r2SCAN on HSE06 geometries gives a native arsenic interstitial in cubic gallium(III) arsenide (charge 0, spin 1/2, about Cs symmetry, nucleus: As with 4 Ga at 2.44 to 2.48 Å, 3.24 Å from the atom with the most spin, mean of 2 alike) (remark: the isotropic part lacks core polarization; in a test radical the isotropic part was over 25% off the all-electron value) a ⁷⁵As isotropic hyperfine coupling constant a_iso of 136 MHz and an axial component T of the As-75 hyperfine tensor (A∥ = a_iso + 2T) of 11.2 MHz.